Computed values

Q: What does PBEsol on HSE06 geometries give for O$_\text{i}$ in beta-Ga$_{2}$O$_{3}$ (charge -1, spin 1/2, about Ci symmetry, nucleus: Ga with 5 O at 1.86 to 2.00 Å, 2.0 Å from the atom with the most spin, mean of 2 alike) (remark: this charge is never the stable one)?
A: The ⁶⁹Ga quadrupole coupling constant is -17.3 MHz and the spin density integrated over the atom's Voronoi cell is -0.007 electrons.

Task: estimate the RPBE on rescaled r²SCAN geometries result for the F–vacancy complex in Mo [Im-3m, cubic] (F next to 5 Mo, including the vacancy's formation, F taken from HF with release of H2) (remark: not checked against measurements).
Answer: dissolution energy neglecting zero-point vibrations 4.12 eV and dissolution energy with r2SCAN zero-point correction 4.05 eV

Q: What does rev-vdW-DF2//r²SCAN+rVV10 give for the reaction Al* + 3 F* + 2 Hhfac(g) → Al vacancy + AlF(hfac)2(g) + 2 HF(g) at a top Al atom (originally bonded to 3 O and 3 F) on fluorine-passivated α-Al$_{2}$O$_{3}$(0001) with 15.3 fluorine atoms per nm² (1.37 nm² cell) (remark: r2SCAN+rVV10 missed its lab check on which materials etch)?
A: The energy of the overall reaction per atom removed is 3.18 eV.

Q: What does ωB97M(2) with measured sublimation enthalpies give for the reaction Rh(CH2CHCHCH2)Cp(g) + 9 NH3(g) → Rh(s) + 9 HCN(g) + 29/2 H2(g) (remark: the same calculation in ωB97M-V missed its lab check)?
A: The heat of reaction at 298 K (ΔH) is 14.65 eV.

Q: What does HISS + one-dimensional multiphonon theory with HSE06 coupling give for Pt$_\text{Si}$ in 4H-SiC (on the hexagonal site of Si, net spin 0 μB at charge +2 and 1 μB at charge +1) (remark: such values missed their lab check badly, and real capture can be far faster)?
A: The hole capture cross section by direct multiphonon emission at 300 K for the defect in charge state +1 is 7.7e-20 cm².

Task: estimate the transition-state theory on rev-vdW-DF2//r²SCAN+rVV10 result for the etch step (*Si)GeF3 + HF(g) + H2O(g) → *SiH + GeF4(g) + H2O(g) (HF breaking the last Ge-Si back bond, with H2O as the proton's relay; once the site has reacted with 2 HF) on Si$_{0.5}$Ge$_{0.5}$(100)-(2×1) with its dimer atoms each bearing one H (at a site where one Ge atom starts bonded to F at 1.72, F at 1.74, F at 1.74, Si at 2.39 Å, 1.22 nm² cell) (remark: r2SCAN+rVV10 missed its lab check on barriers; one random arrangement of the alloy).
Answer: log10 k (k in s⁻¹) at 25 °C, starting from the adsorbed state -20.7, log10 k (k in s⁻¹) at 250 °C, starting from the adsorbed state -7.0 and log10 k (k in s⁻¹) at 600 °C, starting from the adsorbed state 0.3

Task: estimate the transition-state theory on optB88-vdW//r²SCAN+rVV10 result for NH3 adsorbed on a full inhibitor layer of bis(dimethylamino)dimethylsilane (bound by SiMe2(NMe2)2 → SiC6H17N2* + ½ H2; 1.9 per nm²) on pristine Ru(0001) (1.57 nm² cell, gas at 10 Pa) (remark: r2SCAN+rVV10 missed its lab check on layers' densities and losses; the reference surface relaxed to a lower form).
Answer: log10 θ$_{eq}$ of the intact molecule at 250 °C, neglecting reactions -8.3

Task: estimate the transition-state theory on ωB97M-V//r²SCAN+rVV10 with a CCSD(T) cluster correction result for the reaction O-SiH(NMe2)2* + H → O-Si(NMe2)2* + H2 (hydrogen abstraction by a radical; following O-H* + SiH(NMe2)3 → O-SiH(NMe2)2* + HNMe2; the grafted Si is bonded to one O of the surface) on α-cristobalite SiO$_{2}$(101) with single silanols (one OH per surface Si) at 4.9 per nm² (1.63 nm² cell) (remark: not checked against measurements).
Answer: log10 of the gas-surface reaction rate in s⁻¹ per free site at a reactant gas pressure of 1 Torr and 100 °C 3.2, log10 of the gas-surface reaction rate in s⁻¹ per free site at a reactant gas pressure of 1 Torr and 200 °C 3.7, log10 of the gas-surface reaction rate in s⁻¹ per free site at a reactant gas pressure of 1 Torr and 300 °C 4.1 and log10 of the gas-surface reaction rate in s⁻¹ per free site at a reactant gas pressure of 1 Torr and 400 °C 4.4

Q: What does r²SCAN on HSE06 geometries give for Cu$_\text{Zn}$-F$_\text{O}$ in ZnO (charge +1, spin 1/2, about Cs symmetry, nucleus: Zn with 4 O at 1.96 to 2.01 Å, 3.15 Å from the atom with the most spin, mean of 2 alike)?
A: The eQV_zz/h (⁶⁷Zn) is 8.25 MHz and the spin density integrated over the atom's Voronoi cell is 0.007 electrons.

Q: What does B2GP-PLYP-D3(BJ)//ωB97X-D3(BJ) give for the gas-phase dissociative ionization e⁻ + Mo(iPrCp)H2 → Mo(iPrCp)H + H⁺ + 2 e⁻ (remark: not checked against measurements; a ground state's spin is unsure)?
A: The 0 K thermochemical limit for the reaction is 16.23 eV.

Task: estimate the r²SCAN on HSE06 geometries result for Nb$_\text{i}$ in Si (charge 0, spin 1/2, about C3v symmetry, nucleus: Si with 4 Si at 2.32 to 2.48 Å and 1 Nb at 2.46 Å, 2.46 Å from the atom with the most spin, mean of 3 alike) (remark: sensitive to the k-mesh).
Answer: spin density integrated over the atom's Voronoi cell 0.022 electrons

Task: estimate the r2SCAN meta-GGA result for an O atom (of a hydroxyl; neighbours Zn at 2.02 Å (which has 4 O), Zn at 2.16 Å (5 O), In at 2.31 Å (3 O); H at 0.966 Å; 0.97 Å from the defect) at interstitial H (charge -1; as a hydroxyl; nearest metals Zn at 2.6 Å, Zn at 2.6 Å, In at 2.7 Å, Ga at 2.8 Å and Ga at 3.1 Å) in low-density a-InGaZnO$_{4}$ (ρ = 4.75 g/cm³) (remark: not checked against measurements; a learned potential made the glass; metals trap two of the electrons, and in HSE06 such forms are almost never as stable as charge +1; without the cell's charged background, about 0.2 eV higher per unit of positive charge; with the core hole its sign may differ).
Answer: O 1s XPS binding energy shift (initial-state approximation) referenced to the mean of all O sites in the defect-free film 0.61 eV and initial-state O 1s core-level binding energy shift relative to the same atom in the defect-free structure 0.62 eV

Q: What does r²SCAN on r²SCAN+rVV10 geometries give for a Cl atom (bonded to Al, and to Al of the surface) of intact adsorbed AlMe2Cl on bare Al(111) surface (coverage 0.91 per nm²)?
A: The atoms-in-molecules (AIM) charge on Cl in the ground state is -0.89 e, the Bader charge of Cl with the core hole (hole charge included) is -0.17 e and the Bader electrons gained by the adsorbate upon core-hole creation (overestimates the charge transfer) is 0.56.

Q: What does HSE06 + transition-state theory with a kT/h prefactor give for a dangling bond of N3≡Si• type near the Si$_{3}$N$_{4}$ interface with both polar faces of Al$_{0.25}$Ga$_{0.75}$N (5.1 Å into the amorphous Si3N4 from interface 2, the N face, (000-1), of Al0.25Ga0.75N against Si3N4, total charge 0, reaction: Si-H + HF → Si-F + H2) (remark: one path at one site in one model; not checked against measurements)?
A: The common logarithm of the forward rate coefficient in s⁻¹, with zero-point correction, at 125 °C is -7.5, the common logarithm of the forward rate coefficient in s⁻¹, with zero-point correction, at 400 °C is 1.1, the log10 of the reverse-reaction rate per second with zero-point vibrational energy correction, 125 °C is 4.5 and the log10 of the reverse-reaction rate per second with zero-point vibrational energy correction, 400 °C is 8.2.

Q: What does HSE06-D3//r²SCAN+rVV10 give for MeOH adsorbed on diamond(100)-(2×1), with one H on each dimer atom (coverage 0.99 per nm², intact) (remark: not checked against measurements)?
A: The adsorption energy (negative if bound) is -0.20 eV.

Task: estimate the ωB97M-V//ωB97X-D3(BJ) result for gaseous RuO(OH)2 (name: dihydroxooxoruthenium) (remark: the singlet is spin-contaminated, so the true gap may differ much; a ground state's spin is unsure).
Answer: relative electronic energy of the singlet (triplet = 0) -0.05 eV

Task: estimate the LAK + a Boltzmann-Landauer line model result for a polycrystalline fcc Ir interconnect with a 1 nm non-conducting liner (trench twice as deep as wide, 295 K, diffuse walls, grain length a third of the conductor's width) (remark: not checked against measurements; some of the line model's inputs missed their lab checks; the functionals differ widely on the bulk resistivity).
Answer: interconnect line resistance per unit length, trench width 12 nm 1220 Ω/μm

Task: estimate the rev-vdW-DF2//r²SCAN+rVV10 result for the etch step *WO2 + *F → WO2F(g) (the W is an adatom, and takes F from the terrace) on W(110) with 0.9 F per nm² on its terrace (1.13 nm² cell) (remark: not checked against measurements; a higher saddle may lie on the way).
Answer: E$_{a}$ 0.85 eV and transition-state energy relative to the adsorbed products 1.01 eV

Q: What does ωB97X-D3(BJ) give for gaseous MoH(SiHF2)Cp2?
A: The permanent electric dipole moment (μ) is 5.05 D.

Task: estimate the CCSD(T)//ωB97X-D3(BJ) result for gaseous TiCl(OH)2 (name: chlorodihydroxotitanium) (remark: not checked against measurements; spin-contaminated).
Answer: EA (vertical) 0.38 eV

Task: estimate the r²SCAN on r²SCAN+rVV10 geometries result for the reaction Si-Si + NH3 → Si-NH2 + H-Si of one molecule with one Si-Si bond in a-Si:H with 10 at.% H (H$_{12}$Si$_{108}$ model) (at one 2.33 Å bond picked as typical, with the attacked Si bonded to 4 Si, and the leaving Si to 4 Si at angles of 98°, 99° and 102° to the bond) (remark: barely checked against measurements; a learned potential made the glass; other bonds change too; probably about 0.2 eV too low, to judge by coupled cluster on molecules).
Answer: activation barrier ΔE‡ referenced to the molecule's most stable precursor state at the bond 4.91 eV

Q: What does binary-encounter-Bethe (BEB) theory on Hartree-Fock orbitals with an ωB97M-V threshold give for gaseous CF3CH2 (name: 2,2,2-trifluoroethyl radical) (remark: not checked against measurements)?
A: The electron-impact TICS at 12 eV is 0.0709 Å², the electron-impact TICS at 15 eV is 0.225 Å², the electron-impact TICS at 20 eV is 0.782 Å², the electron-impact TICS at 30 eV is 2.69 Å², the electron-impact TICS at 50 eV is 4.99 Å² and the electron-impact TICS at 70 eV is 5.97 Å².

Q: What does rev-vdW-DF2 give for solid Zn2(C10H14NO)2(Et)2 (C10H14NO has SMILES Cc1cccc(CC(C)(C)[O-])n1) (molecular crystal, space group P1, 1 formula unit per primitive cell)?
A: The mean distance between bonded zinc and nitrogen atoms is 2.150 Å, the mean distance between bonded zinc and oxygen atoms is 2.047 Å, the mean distance between bonded zinc and carbon atoms is 1.986 Å, the closest intermolecular H···H contact is 2.20 Å, the nearest C–H distance between neighboring molecules is 2.80 Å and the closest intermolecular C···C contact is 3.37 Å.

Task: estimate the r2SCAN meta-GGA result for Ce-doped Pbcn Hf$_{0.5}$Zr$_{0.5}$O$_{2}$ (6.25 cat.% Ce) (clamped to the polar phase's (001) plane at -3% biaxial strain, in its own lowest orientation, one quasi-random Hf15Zr15Ce2O64 cell) (remark: not checked against measurements).
Answer: shortest pseudocubic lattice parameter 4.926 Å, b$_{pc}$ (a$_{pc}$ ≤ b$_{pc}$ ≤ c$_{pc}$) 5.127 Å and longest edge of the pseudocubic cell 5.821 Å